Calculated properties

- α-Sr$_{2}$VO$_{4}$ (space group I4/mmm), +3% biaxial strain in the (001) plane, other dimensions held: r²SCAN lowest ω$_{opt}$(Γ) (< 0 if imaginary) -82.32 cm⁻¹
- chalcopyrite CuGaSe$_{2}$, at 4 GPa: HSE06 calculated E$_{gap}$ 1.6 eV; vs measured: CuGaSe2 (chalcopyrite, I-42d) at ambient pressure: band gap = 1.7 eV (direct)
- CsTiO6I (space group P312): PBEsol average volume per atom 17 Å3/atom
- As1 Ba1 I1 Se2 Sr3 (space group Pm): r²SCAN electron effective mass 0.41 m_e
- Ca1 N2 Si1 (space group Cmce): r²SCAN enthalpy of formation -1.4 eV atom⁻¹
- Ba2 S3 Se5 Sr2 Ti2 (space group P1): MACE-MPA-0 (machine-learned potential) enthalpy of formation -1.7 eV atom⁻¹
- Ba6GeO8 (space group Fm-3m): PET-OMat-S+D3(BJ) (machine-learned potential) G$_{H}$ 40.28 GPa, modulus of elasticity (Hill average) 102.7 GPa, second-order elastic constant C$_{11}$ 136.4 GPa, second-order elastic constant C$_{12}$ 45.76 GPa, second-order elastic constant C$_{44}$ 37.23 GPa, Poisson's ratio (Hill) 0.275
- Ag1 Au5 (space group P-6m2): vdW-DF-cx N(E) within ~0.2 eV of E$_{F}$ 0.294 states/eV per atom